At the hybrid DFT (HSE06) level, the (Sn_Ga–V_Ga) defect complex in gallium mononitride (charge 0, spin 1, about Cs symmetry, nucleus: Ga with 4 N at 1.92 to 1.96 Å, 1.92 Å from the atom with the most spin, mean of 2 alike) shows a quadrupole coupling eQVzz/h of ⁶⁹Ga of 11.6 MHz, a field-gradient asymmetry η of 0.40, a net spin on the atom (in its Voronoi cell) of -0.005 electrons, a net s spin on the atom (in its PAW sphere) of -0.006 electrons, a net p spin on the atom (in its PAW sphere) of -0.011 electrons and a net d spin on the atom (in its PAW sphere) of 0.009 electrons.